First-principles data

rev-vdW-DF2 predicts that Ba(BF4)2 in C2/m has an energy of formation of -3.34 eV per atom.
r²SCAN predicts that BiGaTeO₆ in P312, trigonal has an energy of formation of -1.49 eV per atom.
r²SCAN gives MnAl₃ in I4/mmm, tetragonal an energy of formation of -0.22 eV per atom. Measurements on MnAl3 (phase not stated) find a formation enthalpy of -15.3 kcal/mol (298 K).
r2SCAN+rVV10 gives Y₂AuTe in Cmcm, orthorhombic an energy of formation of -1.25 eV per atom.
r²SCAN predicts that HfNbP in Pnma has an energy of formation of -1.13 eV per atom.
r²SCAN gives Zr₃GaC in Cmcm, orthorhombic an energy of formation of -0.78 eV per atom.
r²SCAN gives Fe₅SiB₂ in I4/mcm, tetragonal an energy of formation of -0.27 eV per atom.
HSE06 gives DyTiO₃Cl in C2/m, monoclinic an energy of formation of -3.27 eV per atom.